{"formula": "cubic NpAu2In", "sg": "Fm-3m", "xc": "DFT-r2SCAN", "largest atomic moment [μB]": 3.71, "magnetisation [T]": 0.00, "size of the spin polarisation at Fermi level [%]": 0.0, "lead of parallel spins over the best other order [meV per magnetic atom]": -104}
{"formula": "(1 0 -1) monoclinic BeGa2Br4 surface", "sg": "P2_1", "case": "against: Si", "xc": "band alignment (HSE06, as a correction to r2SCAN+rVV10)", "barrier for electrons from silicon by HSE06 at the most stable face [eV]": 1.82, "barrier for holes from silicon by HSE06 at the most stable face [eV]": 0.73, "limiting barrier from silicon by HSE06 [eV]": 0.73}